{"formula": "LiAgC2", "sg": "P-6m2", "xc": "HSE", "computed Eg^dir [eV]": 3.416}
{"formula": "GaAl4As2Sb3", "sg": "I-4m2", "case": "(100)-oriented surface, 4.2 Å thick layer", "xc": "HSE", "computed Eg^dir [eV]": 1.742}
{"formula": "AsP3", "sg": "Pm", "case": "sheet, 1-layer-thick film", "xc": "HSE06+D3(BJ)", "computed Eg^dir [eV]": 2.682}
{"formula": "CdClI", "sg": "P21/m", "xc": "PBEsol+D3", "computed Eg^dir [eV]": 2.382}
{"formula": "Cs3K2AuAs2", "sg": "R-3m", "case": "(11-20)-oriented surface, 8.9 Å thick layer", "xc": "HSE", "computed Eg^dir [eV]": 0.535}
{"formula": "Ge3Si2C", "sg": "P3m1", "case": "(11-20)-oriented surface, 7.3 Å thick layer", "xc": "HSE", "computed Eg^dir [eV]": 0.453}
{"formula": "Rb3OI", "sg": "P6_3/mmc", "case": "(11-20)-oriented surface, 15.4 Å thick layer", "xc": "HSEsol+SOC", "computed Eg^dir [eV]": 1.704}
{"formula": "Sc2Ge2Se5", "sg": "Cm", "case": "(010)-oriented surface, 5.5 Å thick layer", "xc": "HISS", "computed Eg^dir [eV]": 2.822}
{"formula": "InGa2AlO6", "sg": "R-3", "case": "(11-20)-oriented surface, 10.3 Å thick layer", "xc": "HSE03", "computed Eg^dir [eV]": 3.596}
{"formula": "Li2HOCl", "sg": "P4mm", "case": "sheet, 2 layers", "xc": "HSE06+D3(BJ)", "computed Eg^dir [eV]": 1.196}
{"formula": "Al2AsSb", "sg": "P3m1", "xc": "HSE12", "computed Eg^dir [eV]": 1.380}
{"formula": "BaHfAs2", "sg": "R-3m", "case": "(11-20)-oriented surface, 10.0 Å thick layer", "xc": "HISS+SOC", "remark": "doubtful", "computed Eg^dir [eV]": 0.266}
{"formula": "BaWO4", "sg": "P2_1/m", "xc": "GGA-PBEsol", "computed Eg^dir [eV]": 2.407}
{"formula": "NaCd4As3", "sg": "R-3m", "case": "(11-20)-oriented surface, 11.1 Å thick layer", "xc": "HSE", "computed Eg^dir [eV]": 0.246}
{"formula": "Ga2SSeTe", "sg": "Cc", "case": "(010)-oriented surface, 10.3 Å thick layer", "xc": "r2SCAN-L", "computed Eg^dir [eV]": 1.152}
{"formula": "LaIn3Bi2", "sg": "C2/c", "case": "(001)-oriented surface, 4.6 Å thick layer", "xc": "optPBE-vdW", "remark": "doubtful: the gap is so narrow that the bands may be crossed or inverted", "computed Eg^dir [eV]": 0.230}